Computed values

[PET-OMat-S (machine-learned potential)] Cu7Al6 (R-3m), Co incorporated on the Cu sublattice (Co_Cu) (12-fold site), 1 in 28: substitution energy = -0.30 eV
[SevenNet-l3i5 (machine-learned potential)] CaRhIn4 (Pmma), Sn incorporated on the In sublattice (Sn_In) (next to 2 Ca, 8 In and 2 Rh), 1 in 16: substitution energy = 0.00 eV
[SevenNet-l3i5 (machine-learned potential)] BaAuGe (P213), As substituting for Ge, 1 in 8: substitution energy = -0.59 eV
[PBEsol] Mg2Ga2Al3 (C2/m), Si incorporated on the Ga sublattice (Si_Ga), 1 in 8: substitution energy = 0.19 eV
[PBEsol] CaAgTaS4 (Cmcm), Na incorporated on the Ca sublattice (Na_Ca), 1 in 4: substitution energy = 3.04 eV
[LDA] ScCoTiSi2 (C2/m), Mn incorporated on the Co sublattice (Mn_Co), 1 in 6 (remark: doubtful: it includes the strain energy of another functional's geometry): substitution energy = 0.77 eV
[PBEsol] Ba2YZrO6 (C2/m), S substituting for O (5-fold site), 1 in 18: substitution energy = 2.73 eV
[LDA] Ti2V2GeSi (P4mm), Ta incorporated on the vanadium sublattice (Ta_V), 1 in 8 (remark: doubtful: it includes the strain energy of another functional's geometry): substitution energy = 0.47 eV
[PET-OMat-S (machine-learned potential)] Ir5ZnAl4 (P4/mmm), Si incorporated on the Al sublattice (Si_Al) (8-fold site), 1 in 16: substitution energy = 1.20 eV
[SevenNet-0 (machine-learned potential)] KLa2TaO6 (C2/m), F incorporated on the O sublattice (F_O) (site 1 of 4), 1 in 24: substitution energy = -0.29 eV
[LDA] K2ScTlI6 (R3), Te incorporated on the I sublattice (Te_I) (site 2 of 2), 1 in 24 (remark: doubtful: it includes the strain energy of another functional's geometry): substitution energy = 2.49 eV
[PET-OMat-S (machine-learned potential)] MgLa2SnO6 (R-3), Hf substituting for La, 1 in 6: substitution energy = 1.36 eV